Simulation summary

BaFeP (P4/nmm, tetragonal), (101) slab, 10.6 Å slab / BEEF-vdW / mean density of states in a window of roughly ±0.2 eV centred on EF 0.829 states/eV per atom / spin polarization ratio near the Fermi energy -17.53 % / largest single-site spin moment (m_max) 1.144 μ_B
Rh2AgSe4 (I41/amd), Cl substituting for Se, 1 in 16 / PBEsol / mean density of states in a window of roughly ±0.4 eV centred on EF 0.443 states/eV per atom
Fe2Co2Al7 (C2/m, monoclinic), (100) slab, 8.9 Å slab / HSE03 / magnetization M 0.65 Bohr magnetons per atom
Rh2Te (P31m, trigonal), neutral Te antisite on the Rh site (4-fold site), 27-atom simulation cell / r2SCAN / mean radial shift ⟨Δr⟩ of the defect's first neighbours (negative if inward) 0.454 Å / largest displacement of a host atom 1.828 Å
Ta5B2P (Fmmm, orthorhombic), neutral missing Ta atom (4-fold site), 32-atom simulation cell / r2SCAN / mean density of states in a window of roughly ±0.4 eV centred on EF 0.299 states/eV per atom
ordered Ti2PtSi0.5Ge1.5 (Amm2, orthorhombic) / r2SCAN / avg. distance from Ge to its 9 NNs 2.619 Å
Ti2Ir2Co2ZnGa (P-4m2), Al substituting for Zn, 1 in 4 / r²SCAN+rVV10 (remark: doubtful: it includes the strain energy of another functional's geometry) / substitutional energy -1.42 eV
CaMnRhP2 (I-4m2, tetragonal), (100) slab, 5.9 Å slab / r2SCAN (remark: doubtful) / work function 3.88 eV